Relaxed structures from a DFT study of a vacancy of P in GaP (F-43m)

They can include metastable forms and reference structures, such as a clean host or a free molecule. Learned potentials proposed many of the starting structures, and made any amorphous part.

A periodic cell (Ga108P107, charge -3), relaxed in HSE06:
215
Lattice="0 0 16.3558 0 16.3559 0 -16.3559 0 0" pbc="T T T"
Ga -13.703 2.644 0.032
Ga -2.713 2.617 0.012
Ga -8.18 2.735 0.002
Ga -10.927 5.447 0.007
Ga -5.431 5.433 0.005
Ga -0.013 5.426 0.013
Ga -13.651 8.198 0.005
Ga -8.156 8.183 0.008
Ga -2.711 8.205 0.015
Ga -10.903 10.895 0.002
Ga -5.377 10.987 0.038
Ga -0.011 11.014 0.015
Ga -8.166 13.637 0.008
Ga -10.914 16.349 0.007
Ga -2.516 14.236 0.211
Ga -0.208 15.795 0.175
P -15.093 1.22 1.307
P -3.988 12.412 1.313
P -4.009 1.239 1.418
P -9.541 1.365 1.363
P -1.364 4.043 1.362
P -12.296 4.062 1.353
P -6.794 4.07 1.371
P -15.006 6.815 1.363
P -9.541 6.815 1.362
P -4.076 6.816 1.363
P -12.289 9.561 1.371
P -6.786 9.568 1.354
P -1.362 9.589 1.364
P -9.541 12.265 1.363
P -15.076 12.394 1.417
P -12.28 14.992 1.362
P -6.801 14.993 1.364
Ga -0.203 14.171 2.522
Ga -2.553 15.798 2.518
Ga -13.656 0.018 2.731
Ga -0.018 2.613 2.708
Ga -10.905 2.733 2.724
Ga -5.391 2.659 2.689
Ga -13.653 5.43 2.72
Ga -2.713 5.426 2.713
Ga -8.16 5.45 2.717
Ga -10.924 8.179 2.716
Ga -5.431 8.199 2.721
Ga -0.013 8.205 2.713
Ga -8.18 10.895 2.724
Ga -13.693 10.975 2.689
Ga -2.711 11.014 2.715
Ga -10.915 13.636 2.719
Ga -5.43 13.606 2.734
Ga -8.167 16.349 2.719
P -1.419 1.22 3.989
P -1.308 12.394 4.006
P -12.259 1.373 4.084
P -6.808 1.361 4.085
P -15.019 4.048 4.063
P -9.535 4.1 4.084
P -4.078 4.063 4.077
P -12.285 6.808 4.079
P -6.799 6.82 4.081
P -1.363 6.815 4.075
P -9.549 9.529 4.084
P -15.004 9.568 4.077
P -4.066 9.578 4.066
P -12.275 12.269 4.085
P -6.827 12.254 4.088
P -14.956 15.011 4.126
P -9.541 14.993 4.086
P -4.133 14.966 4.135
Ga -16.351 0.018 5.426
Ga -10.907 0.002 5.447
Ga -2.694 2.645 5.379
Ga -13.638 2.723 5.444
Ga -8.17 2.725 5.438
Ga -5.433 5.439 5.433
Ga -0.006 5.43 5.428
Ga -10.91 5.456 5.444
Ga -13.65 8.19 5.431
Ga -8.173 8.174 5.445
Ga -2.721 8.198 5.431
Ga -10.914 10.905 5.439
Ga -5.446 10.904 5.446
Ga -0.037 10.975 5.388
Ga -8.179 13.626 5.448
Ga -2.73 13.605 5.431
Ga -13.627 13.644 5.454
Ga -5.458 16.343 5.458
P -14.997 1.373 6.823
P -9.538 1.368 6.811
P -4.086 1.359 6.808
P -12.271 4.092 6.811
P -6.809 4.092 6.808
P -1.373 4.062 6.786
P -15.002 6.808 6.797
P -9.542 6.815 6.812
P -4.081 6.82 6.798
P -12.274 9.537 6.807
P -6.812 9.537 6.813
P -1.355 9.561 6.792
P -14.997 12.27 6.807
P -9.546 12.261 6.813
P -4.087 12.254 6.827
P -12.254 14.996 6.827
P -6.83 14.988 6.829
P -1.363 14.992 6.802
Ga -13.635 0.002 8.175
Ga -8.182 0 8.181
Ga -10.908 2.726 8.174
Ga -5.44 2.726 8.169
Ga -0.002 2.733 8.177
Ga -2.718 5.447 8.155
Ga -13.638 5.456 8.172
Ga -8.175 5.45 8.174
Ga -10.908 8.181 8.174
Ga -5.444 8.174 8.174
Ga -0.01 8.179 8.157
Ga -13.643 10.905 8.168
Ga -8.174 10.904 8.175
Ga -2.724 10.895 8.179
Ga -10.901 13.632 8.18
Ga -5.448 13.627 8.178
Ga -0.007 13.636 8.166
Ga -2.718 16.349 8.167
P -12.27 1.368 9.544
P -6.813 1.368 9.536
P -1.363 1.365 9.541
P -14.998 4.1 9.546
P -9.541 4.089 9.54
P -4.085 4.101 9.534
P -12.269 6.815 9.54
P -6.813 6.815 9.541
P -1.364 6.815 9.54
P -14.997 9.529 9.533
P -9.541 9.54 9.541
P -4.085 9.531 9.549
P -12.269 12.261 9.536
P -6.812 12.262 9.547
P -1.363 12.265 9.541
P -14.995 14.993 9.54
P -9.54 14.992 9.542
P -4.086 14.993 9.541
Ga -10.901 0 10.9
Ga -5.447 0.004 10.905
Ga -13.643 2.725 10.912
Ga -8.174 2.727 10.907
Ga -2.724 2.735 10.902
Ga -10.908 5.45 10.907
Ga -5.444 5.458 10.91
Ga -0.009 5.45 10.922
Ga -13.637 8.174 10.908
Ga -8.174 8.181 10.908
Ga -2.718 8.183 10.926
Ga -10.906 10.904 10.908
Ga -5.437 10.906 10.915
Ga -0.002 10.895 10.902
Ga -13.634 13.626 10.903
Ga -8.178 13.632 10.904
Ga -2.717 13.637 10.916
Ga -0.007 16.349 10.915
P -14.996 1.361 12.274
P -9.545 1.368 12.269
P -4.087 1.377 12.254
P -12.274 4.092 12.272
P -6.812 4.094 12.27
P -1.355 4.07 12.288
P -15.001 6.82 12.283
P -9.541 6.815 12.269
P -4.081 6.812 12.285
P -12.269 9.537 12.27
P -6.808 9.539 12.274
P -1.372 9.568 12.295
P -14.994 12.254 12.254
P -9.535 12.262 12.27
P -4.083 12.272 12.277
P -12.253 14.988 12.252
P -6.824 14.998 12.258
P -1.362 14.993 12.281
Ga -8.177 0.004 13.634
Ga -2.73 0.028 13.649
Ga -10.913 2.726 13.642
Ga -5.445 2.726 13.636
Ga -13.649 5.439 13.648
Ga -8.172 5.458 13.638
Ga -10.908 8.174 13.637
Ga -13.636 10.904 13.636
Ga -8.167 10.906 13.644
Ga -10.904 13.627 13.634
Ga -5.451 13.646 13.63
Ga -13.623 16.343 13.623
Ga -0.037 2.658 13.691
Ga -2.721 5.433 13.651
Ga -5.431 8.195 13.651
Ga -0.004 8.199 13.651
Ga -2.687 10.987 13.705
Ga -16.348 13.606 13.652
P -14.947 14.966 14.949
P -12.273 1.359 14.996
P -6.828 1.377 14.994
P -15.005 4.063 15.003
P -9.548 4.101 14.996
P -4.066 4.053 15.016
P -12.284 6.82 15
P -6.797 6.812 15.001
P -1.363 6.816 15.006
P -9.533 9.531 14.997
P -15.016 9.578 15.016
P -4.074 9.571 15.007
P -12.255 12.254 14.994
P -6.805 12.272 14.999
P -9.54 14.993 14.995
P -4.126 15.025 14.956
P -1.308 1.239 15.074
P -1.413 12.412 15.094
Ga -5.433 0.028 16.352
Ga -13.651 13.605 16.352

A periodic cell (Ga108P107, charge -1), relaxed in HSE06:
215
Lattice="0 0 16.3558 0 16.3559 0 -16.3559 0 0" pbc="T T T"
Ga -10.897 -0.001 0.001
Ga -2.703 2.649 0.004
Ga -13.627 2.71 0.004
Ga -5.427 5.436 0.001
Ga -0.01 5.437 0.01
Ga -10.92 5.463 0
Ga -13.655 8.194 0.001
Ga -8.163 8.166 0
Ga -2.716 8.193 0.009
Ga -5.456 10.919 0.004
Ga -0.021 10.98 0.005
Ga -8.185 13.63 0.001
Ga -2.829 14.013 0.373
Ga -16.251 15.969 0.387
P -4.138 1.346 1.341
P -14.944 12.284 1.341
P -14.949 1.34 1.388
P -9.541 1.372 1.363
P -12.269 4.089 1.367
P -6.815 4.092 1.359
P -1.363 4.057 1.363
P -15.005 6.815 1.363
P -9.541 6.815 1.363
P -4.076 6.815 1.363
P -12.267 9.538 1.359
P -6.814 9.54 1.366
P -1.363 9.574 1.362
P -9.541 12.257 1.363
P -4.132 12.29 1.384
P -12.251 14.993 1.363
P -6.831 14.993 1.363
Ga -16.247 14.007 2.348
Ga -2.83 15.983 2.342
Ga -8.185 -0.001 2.726
Ga -10.886 2.747 2.731
Ga -5.459 2.715 2.722
Ga -0.023 2.651 2.722
Ga -13.655 5.436 2.725
Ga -2.716 5.437 2.716
Ga -8.163 5.465 2.725
Ga -10.919 8.166 2.725
Ga -5.426 8.195 2.725
Ga -0.01 8.194 2.717
Ga -13.623 10.916 2.721
Ga -8.196 10.883 2.73
Ga -2.702 10.981 2.719
Ga -10.897 13.63 2.726
Ga -13.564 0.035 2.764
Ga -5.516 13.594 2.762
P -1.442 1.16 3.885
P -1.283 12.472 3.884
P -12.218 1.393 4.119
P -6.827 1.366 4.091
P -15.021 4.057 4.078
P -9.528 4.109 4.095
P -4.082 4.069 4.074
P -12.291 6.808 4.089
P -6.79 6.823 4.088
P -1.363 6.815 4.081
P -9.554 9.521 4.095
P -15 9.562 4.074
P -4.06 9.575 4.077
P -6.863 12.238 4.118
P -12.255 12.264 4.091
P -14.944 15.015 4.072
P -9.541 14.993 4.098
P -4.132 14.972 4.065
Ga -2.709 2.611 5.336
Ga -0.018 11.02 5.335
Ga -5.429 5.445 5.448
Ga -0.011 5.434 5.441
Ga -13.653 8.186 5.448
Ga -2.716 8.197 5.441
Ga -13.623 13.635 5.44
Ga -2.702 13.636 5.374
Ga -5.456 16.352 5.436
Ga -0.021 16.351 5.376
Ga -10.886 0.004 5.473
Ga -13.638 2.727 5.453
Ga -8.175 2.733 5.459
Ga -10.913 5.457 5.453
Ga -8.168 8.173 5.453
Ga -10.907 10.897 5.459
Ga -5.443 10.904 5.452
Ga -8.196 13.626 5.472
P -4.081 1.348 6.794
P -15.02 1.352 6.783
P -9.528 1.37 6.835
P -1.382 4.031 6.757
P -12.276 4.093 6.819
P -6.801 4.092 6.817
P -15.01 6.811 6.809
P -9.541 6.815 6.816
P -4.072 6.82 6.809
P -12.28 9.538 6.817
P -6.806 9.538 6.818
P -1.343 9.599 6.756
P -15 12.282 6.794
P -9.554 12.26 6.835
P -4.06 12.279 6.781
P -12.267 14.996 6.818
P -6.813 14.99 6.815
P -1.363 14.993 6.782
Ga -13.655 -0.001 8.162
Ga -8.163 0 8.19
Ga -10.914 2.727 8.184
Ga -5.429 2.722 8.169
Ga -0.01 2.716 8.16
Ga -2.715 5.429 8.155
Ga -13.643 5.454 8.18
Ga -8.174 5.451 8.177
Ga -10.908 8.179 8.177
Ga -5.439 8.176 8.18
Ga -0.012 8.201 8.154
Ga -13.653 10.908 8.17
Ga -8.168 10.903 8.183
Ga -2.716 10.915 8.159
Ga -10.919 13.631 8.19
Ga -5.426 13.631 8.161
Ga -0.01 13.639 8.162
Ga -2.716 16.346 8.162
P -12.292 1.363 9.535
P -6.791 1.363 9.547
P -1.363 1.356 9.541
P -15.01 4.083 9.537
P -9.541 4.09 9.541
P -4.072 4.083 9.545
P -12.273 6.815 9.541
P -6.809 6.815 9.541
P -1.362 6.815 9.541
P -15.01 9.546 9.545
P -9.541 9.54 9.541
P -4.072 9.547 9.536
P -12.291 12.267 9.548
P -6.79 12.268 9.533
P -1.363 12.274 9.54
P -15.005 14.993 9.541
P -9.541 14.993 9.541
P -4.076 14.993 9.541
Ga -10.92 0 10.893
Ga -5.427 -0.001 10.92
Ga -13.653 2.722 10.913
Ga -8.169 2.727 10.898
Ga -2.716 2.715 10.922
Ga -0.012 5.428 10.927
Ga -10.909 5.451 10.905
Ga -5.439 5.454 10.901
Ga -13.643 8.175 10.901
Ga -8.174 8.178 10.904
Ga -2.715 8.201 10.926
Ga -10.913 10.903 10.898
Ga -5.429 10.908 10.911
Ga -0.011 10.914 10.921
Ga -13.655 13.631 10.92
Ga -8.162 13.631 10.891
Ga -2.716 13.64 10.919
Ga -0.01 16.346 10.919
P -9.554 1.369 12.248
P -9.527 12.26 12.246
P -15.001 1.347 12.289
P -4.061 1.352 12.299
P -1.343 4.031 12.325
P -12.281 4.091 12.264
P -6.806 4.092 12.263
P -15.01 6.819 12.273
P -9.541 6.815 12.266
P -4.072 6.811 12.272
P -12.276 9.537 12.263
P -6.801 9.538 12.264
P -1.382 9.598 12.324
P -15.021 12.277 12.299
P -4.082 12.281 12.287
P -12.269 14.989 12.266
P -6.815 14.996 12.264
P -1.363 14.993 12.299
Ga -8.195 0.004 13.609
Ga -10.907 2.733 13.623
Ga -5.444 2.727 13.629
Ga -13.654 5.443 13.634
Ga -2.716 5.433 13.64
Ga -8.169 5.457 13.629
Ga -10.914 8.172 13.629
Ga -5.429 8.186 13.634
Ga -0.01 8.196 13.64
Ga -13.638 10.903 13.629
Ga -8.175 10.897 13.623
Ga -10.886 13.625 13.609
Ga -5.459 13.634 13.641
Ga -13.627 16.351 13.646
Ga -0.019 2.609 13.747
Ga -2.709 11.02 13.745
Ga -0.023 13.634 13.705
Ga -2.703 16.351 13.707
P -12.255 1.365 14.991
P -6.863 1.392 14.963
P -15.001 4.067 15.008
P -9.554 4.108 14.986
P -4.061 4.057 15.004
P -12.292 6.821 14.993
P -6.791 6.809 14.993
P -1.363 6.815 15
P -9.528 9.521 14.986
P -15.02 9.573 15.003
P -4.081 9.562 15.008
P -12.218 12.237 14.963
P -6.827 12.264 14.99
P -14.949 14.967 15.015
P -9.541 14.993 14.983
P -4.138 15.015 15.01
P -1.282 1.157 15.199
P -1.442 12.471 15.196
Ga -5.517 0.036 16.32
Ga -13.564 13.591 16.32
Ga -8.196 2.747 16.352
Ga -10.886 10.883 16.352

A periodic cell (Ga108P107, net moment 1 μB), relaxed in HSE06:
215
Lattice="0 0 16.3558 0 16.3559 0 -16.3559 0 0" pbc="T T T"
Ga -13.646 2.698 0.006
Ga -8.186 2.734 -0.001
Ga -10.917 5.449 0.002
Ga -5.435 5.441 0.001
Ga -0.004 5.445 0.006
Ga -13.639 8.184 0.001
Ga -8.17 8.169 -0.001
Ga -2.718 8.182 0.004
Ga -16.354 10.928 0.005
Ga -10.902 16.352 0.004
Ga -2.783 13.738 0.091
Ga -0.015 16.048 0.308
P -4.113 1.36 1.34
P -14.982 12.293 1.341
P -14.996 1.322 1.388
P -9.542 1.368 1.363
P -12.279 4.077 1.366
P -6.815 4.091 1.36
P -1.362 4.074 1.365
P -14.997 6.815 1.363
P -9.546 6.814 1.363
P -4.081 6.815 1.363
P -12.273 9.547 1.36
P -6.812 9.543 1.365
P -1.361 9.555 1.361
P -9.541 12.262 1.363
P -4.103 12.281 1.382
P -12.263 14.992 1.364
P -6.829 14.993 1.362
Ga -16.339 13.92 2.435
Ga -2.783 16.265 2.618
Ga -8.186 0.002 2.728
Ga -10.893 2.738 2.729
Ga -5.46 2.726 2.731
Ga 0 2.702 2.722
Ga -13.64 5.445 2.726
Ga -2.719 5.447 2.722
Ga -8.17 5.462 2.726
Ga -10.914 8.178 2.724
Ga -5.434 8.19 2.724
Ga -0.002 8.185 2.721
Ga -13.637 10.922 2.722
Ga -8.185 10.897 2.727
Ga -2.697 10.946 2.727
Ga -10.901 13.632 2.724
Ga -5.487 13.62 2.735
Ga -13.591 0.024 2.753
P -1.306 12.424 3.932
P -1.383 1.281 4.007
P -12.237 1.381 4.107
P -6.821 1.365 4.09
P -15.002 4.077 4.088
P -9.533 4.102 4.092
P -4.085 4.083 4.082
P -12.279 6.815 4.088
P -6.8 6.824 4.087
P -1.361 6.817 4.085
P -9.547 9.535 4.09
P -14.998 9.557 4.077
P -4.067 9.565 4.08
P -12.264 12.27 4.086
P -6.832 12.257 4.099
P -14.982 15.015 4.063
P -9.541 14.993 4.094
P -4.103 14.973 4.075
Ga -5.454 0.006 5.446
Ga -2.726 2.683 5.409
Ga -0.003 5.447 5.448
Ga -13.642 8.186 5.448
Ga -2.717 8.192 5.446
Ga -5.443 10.906 5.45
Ga -0.007 10.991 5.365
Ga -13.637 13.634 5.433
Ga -2.697 13.629 5.41
Ga -16.354 16.351 5.428
Ga -10.893 0.002 5.465
Ga -13.628 2.729 5.455
Ga -8.178 2.733 5.458
Ga -10.908 5.458 5.453
Ga -5.442 5.454 5.452
Ga -8.173 8.179 5.451
Ga -10.907 10.903 5.452
Ga -8.185 13.628 5.459
P -15.002 1.362 6.803
P -9.533 1.367 6.828
P -4.084 1.356 6.808
P -12.269 4.093 6.82
P -6.806 4.092 6.817
P -1.369 4.064 6.79
P -15 6.816 6.812
P -9.539 6.817 6.815
P -4.077 6.821 6.811
P -12.273 9.542 6.814
P -6.808 9.543 6.813
P -1.348 9.587 6.768
P -14.998 12.279 6.799
P -9.547 12.266 6.821
P -4.067 12.276 6.791
P -12.273 14.995 6.809
P -6.812 14.991 6.813
P -1.361 14.995 6.801
Ga -13.639 -0.001 8.172
Ga -8.17 0.001 8.187
Ga -10.909 2.727 8.185
Ga -5.442 2.726 8.178
Ga -0.003 2.721 8.173
Ga -2.72 5.444 8.169
Ga -13.637 5.454 8.181
Ga -8.176 5.453 8.179
Ga -10.906 8.179 8.177
Ga -5.445 8.178 8.177
Ga -0.006 8.197 8.158
Ga -13.642 10.907 8.169
Ga -8.173 10.905 8.177
Ga -2.717 10.91 8.164
Ga -10.914 13.632 8.178
Ga -5.434 13.631 8.165
Ga -0.002 13.635 8.171
Ga -2.718 16.352 8.173
P -12.28 1.362 9.542
P -6.801 1.362 9.548
P -1.361 1.359 9.543
P -15 4.085 9.543
P -9.54 4.089 9.543
P -4.078 4.086 9.546
P -12.269 6.815 9.541
P -6.81 6.815 9.54
P -1.358 6.815 9.541
P -15 9.544 9.54
P -9.539 9.541 9.539
P -4.077 9.545 9.535
P -12.279 12.268 9.541
P -6.8 12.269 9.532
P -1.361 12.271 9.539
P -14.997 14.993 9.541
P -9.546 14.993 9.542
P -4.081 14.993 9.541
Ga -5.435 -0.001 10.915
Ga -13.644 2.721 10.914
Ga -8.174 2.725 10.904
Ga -2.718 2.721 10.917
Ga -0.007 5.432 10.924
Ga -10.906 5.45 10.906
Ga -5.446 5.452 10.904
Ga -13.637 8.174 10.901
Ga -8.176 8.177 10.903
Ga -2.72 8.186 10.912
Ga -10.908 10.903 10.898
Ga -5.442 10.904 10.902
Ga -0.003 10.908 10.909
Ga -13.64 13.63 10.911
Ga -8.17 13.63 10.893
Ga -2.719 13.634 10.908
Ga -0.004 16.349 10.911
Ga -10.917 16.354 10.907
P -15.001 1.349 12.285
P -9.549 1.364 12.261
P -4.069 1.356 12.288
P -1.349 4.042 12.313
P -12.274 4.088 12.268
P -6.809 4.088 12.267
P -15 6.813 12.271
P -9.54 6.813 12.267
P -4.078 6.81 12.27
P -12.269 9.536 12.262
P -6.806 9.538 12.263
P -1.369 9.566 12.291
P -15.002 12.268 12.279
P -9.533 12.263 12.254
P -4.085 12.274 12.273
P -12.279 14.99 12.279
P -6.815 14.995 12.265
P -1.362 14.991 12.282
Ga -8.186 0.001 13.622
Ga -10.91 2.725 13.63
Ga -5.445 2.725 13.631
Ga -13.644 5.441 13.635
Ga -2.718 5.439 13.635
Ga -8.174 5.451 13.631
Ga -10.909 8.171 13.629
Ga -5.442 8.177 13.629
Ga -0.003 8.183 13.634
Ga -13.628 10.901 13.627
Ga -8.178 10.897 13.623
Ga -10.893 13.626 13.617
Ga -5.46 13.624 13.629
Ga -2.701 0.004 13.669
Ga -0.01 2.638 13.718
Ga -2.726 10.947 13.673
Ga 0 13.633 13.654
Ga -13.646 16.35 13.658
P -12.267 1.358 14.998
P -6.834 1.375 14.981
P -15.001 4.07 15.007
P -9.549 4.094 14.991
P -4.069 4.068 15
P -12.28 6.813 14.994
P -6.801 6.807 14.994
P -1.361 6.813 14.996
P -9.533 9.528 14.989
P -4.084 9.547 15
P -15.002 9.553 14.994
P -12.237 12.249 14.975
P -6.821 12.266 14.991
P -14.996 14.968 15.034
P -9.542 14.993 14.988
P -4.113 15.016 14.995
P -1.383 12.349 15.075
P -1.309 1.205 15.151
Ga -5.489 0.011 16.344
Ga -5.454 10.91 16.349
Ga -13.591 13.603 16.332
Ga -2.701 2.686 16.352
Ga -10.893 10.891 16.353
Ga -8.186 13.628 16.354

A periodic cell (Ga108P107, charge +3), relaxed in HSE06:
215
Lattice="0 0 16.3558 0 16.3559 0 -16.3559 0 0" pbc="T T T"
Ga -2.718 2.781 0.008
Ga -0.009 10.85 0.01
Ga -13.576 13.639 0.01
Ga -5.507 16.348 0.008
P -4.116 1.39 1.326
P -14.966 12.24 1.328
P -14.966 1.389 1.398
P -9.541 1.369 1.363
P -12.255 4.101 1.371
P -6.827 4.101 1.354
P -1.363 4.12 1.363
P -14.987 6.815 1.363
P -9.541 6.815 1.363
P -4.095 6.815 1.363
P -12.255 9.529 1.355
P -6.826 9.529 1.371
P -1.362 9.509 1.363
P -4.115 12.24 1.398
P -9.54 12.261 1.363
P -12.235 14.992 1.363
P -6.846 14.993 1.363
Ga -8.196 0.01 2.735
Ga -10.897 2.73 2.729
Ga -5.492 2.766 2.743
Ga -0.009 2.78 2.716
Ga -13.625 5.458 2.729
Ga -8.184 5.459 2.732
Ga -2.736 5.47 2.735
Ga -16.346 8.159 2.736
Ga -10.897 8.171 2.733
Ga -5.456 8.172 2.729
Ga -13.589 10.863 2.745
Ga -8.184 10.899 2.729
Ga -2.716 10.85 2.717
Ga -10.885 13.62 2.736
Ga -5.505 13.639 2.716
Ga -13.576 16.346 2.717
Ga -3.033 0.307 3.032
Ga -16.049 13.323 3.033
P -12.263 1.366 4.093
P -6.822 1.366 4.091
P -1.327 1.389 4.116
P -14.989 4.092 4.093
P -9.542 4.091 4.091
P -4.092 4.096 4.091
P -12.264 6.814 4.092
P -6.817 6.816 4.091
P -1.363 6.815 4.095
P -14.99 9.533 4.092
P -9.54 9.539 4.092
P -4.092 9.537 4.093
P -1.398 12.24 4.116
P -12.259 12.264 4.092
P -6.818 12.263 4.093
P -14.966 15.028 4.116
P -9.54 14.993 4.095
P -4.115 14.957 4.116
Ga -10.897 0.002 5.457
Ga -5.492 0.018 5.492
Ga -13.626 2.729 5.455
Ga -8.185 2.735 5.461
Ga -2.744 2.766 5.492
Ga -16.352 5.458 5.457
Ga -10.902 5.453 5.457
Ga -5.461 5.459 5.461
Ga -13.62 8.17 5.462
Ga -8.179 8.176 5.457
Ga -2.728 8.171 5.457
Ga -16.337 10.863 5.492
Ga -10.896 10.894 5.462
Ga -5.455 10.901 5.455
Ga -13.589 13.611 5.493
Ga -8.184 13.627 5.457
Ga -2.716 13.639 5.506
Ga -0.009 16.346 5.506
P -14.989 1.366 6.819
P -9.542 1.366 6.817
P -4.092 1.366 6.822
P -12.267 4.089 6.815
P -6.817 4.092 6.817
P -1.354 4.101 6.827
P -14.99 6.814 6.817
P -9.541 6.815 6.816
P -4.091 6.816 6.817
P -12.264 9.538 6.818
P -6.815 9.541 6.815
P -1.371 9.529 6.827
P -14.99 12.264 6.823
P -9.54 12.264 6.817
P -4.092 12.263 6.819
P -12.255 15 6.827
P -6.826 14.984 6.827
P -1.362 14.992 6.847
Ga -13.625 0.002 8.184
Ga -8.185 0.006 8.184
Ga -2.736 0.01 8.196
Ga -16.353 2.73 8.184
Ga -10.903 2.731 8.179
Ga -5.461 2.735 8.184
Ga -13.625 5.453 8.179
Ga -8.181 5.455 8.181
Ga -2.732 5.459 8.184
Ga -16.349 8.171 8.185
Ga -10.901 8.175 8.181
Ga -5.457 8.177 8.179
Ga -13.62 10.894 8.186
Ga -8.179 10.899 8.179
Ga -2.728 10.899 8.184
Ga -16.346 13.62 8.197
Ga -10.897 13.623 8.185
Ga -5.456 13.627 8.184
P -12.265 1.365 9.54
P -6.818 1.366 9.541
P -1.363 1.369 9.541
P -14.99 4.091 9.54
P -9.541 4.091 9.54
P -4.092 4.092 9.541
P -12.266 6.815 9.541
P -6.816 6.815 9.54
P -1.363 6.815 9.541
P -14.99 9.539 9.542
P -9.541 9.54 9.541
P -4.091 9.539 9.54
P -12.264 12.264 9.542
P -6.817 12.264 9.54
P -1.363 12.261 9.541
P -14.987 14.993 9.541
P -9.541 14.993 9.541
P -4.095 14.993 9.541
Ga -16.346 0.01 10.886
Ga -10.897 0.006 10.897
Ga -5.457 0.003 10.897
Ga -13.621 2.735 10.897
Ga -8.18 2.731 10.902
Ga -2.729 2.731 10.897
Ga -16.349 5.459 10.897
Ga -10.901 5.455 10.901
Ga -5.457 5.454 10.902
Ga -13.625 8.176 10.903
Ga -8.181 8.175 10.901
Ga -2.732 8.171 10.897
Ga -16.352 10.899 10.898
Ga -10.902 10.899 10.903
Ga -5.461 10.895 10.897
Ga -13.625 13.627 10.898
Ga -8.184 13.624 10.897
Ga -2.736 13.62 10.886
P -1.363 14.993 12.236
P -14.991 1.366 12.26
P -9.541 1.366 12.264
P -4.094 1.368 12.262
P -12.265 4.092 12.264
P -6.816 4.09 12.266
P -1.372 4.101 12.255
P -14.99 6.816 12.265
P -9.541 6.815 12.265
P -4.092 6.815 12.264
P -12.267 9.541 12.267
P -6.817 9.539 12.264
P -1.354 9.529 12.255
P -14.989 12.263 12.263
P -9.542 12.264 12.265
P -4.092 12.265 12.26
P -12.255 14.984 12.255
P -6.827 15.002 12.255
Ga -13.59 0.018 13.59
Ga -8.185 0.003 13.624
Ga -10.897 2.735 13.62
Ga -5.456 2.73 13.625
Ga -16.339 2.766 13.59
Ga -13.621 5.459 13.621
Ga -8.18 5.454 13.625
Ga -2.729 5.459 13.624
Ga -16.353 8.171 13.625
Ga -10.903 8.177 13.625
Ga -5.461 8.171 13.62
Ga -13.626 10.901 13.627
Ga -8.185 10.895 13.621
Ga -2.744 10.864 13.59
Ga -10.897 13.627 13.625
Ga -5.492 13.613 13.59
Ga -0.009 13.639 13.576
Ga -2.718 16.348 13.575
P -12.26 1.366 14.99
P -6.82 1.368 14.988
P -1.4 1.39 14.966
P -14.991 4.096 14.99
P -9.541 4.092 14.99
P -4.094 4.094 14.988
P -12.265 6.816 14.99
P -6.818 6.815 14.99
P -1.363 6.815 14.987
P -14.989 9.537 14.989
P -9.542 9.539 14.99
P -4.092 9.534 14.99
P -1.327 12.24 14.967
P -12.263 12.263 14.989
P -6.822 12.265 14.99
P -14.966 14.957 14.967
P -9.541 14.993 14.987
P -4.116 15.03 14.966
Ga -16.05 0.307 16.048
Ga -3.033 13.324 16.048
Ga -10.886 0.01 16.346
Ga -13.59 2.766 16.338
Ga -16.346 5.47 16.346
Ga -10.897 5.459 16.35
Ga -8.185 8.171 16.35
Ga -2.736 8.16 16.346
Ga -5.492 10.864 16.338
Ga -8.196 13.62 16.346
Ga -8.185 2.732 16.352
Ga -5.457 5.459 16.352
Ga -13.625 8.171 16.353
Ga -10.897 10.899 16.353
